Computed values

| Crystal | Case | Theory | Effective CN of N | Average first-shell bond length of N [Å] |
|---|---|---|---|---|
| La-substituted Al0.67Sc0.33N in the layered hexagonal phase, kept flat, with La at 12.5% cation-site occupancy | stress-free, Al26Sc16La6N48 SQS supercell, one configuration | r2SCAN+rVV10 | 4.1 | 2.043 |